First-principles data

crystal  space group  theory  result
Y$_{5}$Ru$_{2}$Sb  I4/mcm  r²SCAN  mean net atomic charge of Y from Bader analysis 1.37 e; mean net atomic charge of Ru from Bader analysis -2.38 e; mean net atomic charge of Sb from Bader analysis -2.09 e
LaRh$_{3}$PtB  P6/mmm  r²SCAN  mean atomic volume 15.9 Å3/atom